Computed values

r2SCAN+rVV10 gives In₂GeI₈ [C2/m] a field gradient Vzz (In) of -4.96 ×10²¹ V/m², a field gradient's asymmetry (In) of 0.91, a quadrupole coupling size (In) of 92.6 MHz, a highest NQR line (In) of 14.3 MHz, a field gradient Vzz (Ge) of 2.15 ×10²¹ V/m² and a field gradient's asymmetry (Ge) of 0.32.
r2SCAN+U gives ZnFeF5·2H2O [Imma] a field gradient Vzz (Zn) of -4.21 ×10²¹ V/m², a field gradient's asymmetry (Zn) of 0.29, a quadrupole coupling size (Zn) of 12.4 MHz, a highest NQR line (Zn) of 3.67 MHz, a field gradient Vzz (Fe) of 2.57 ×10²¹ V/m² and a field gradient's asymmetry (Fe) of 0.19.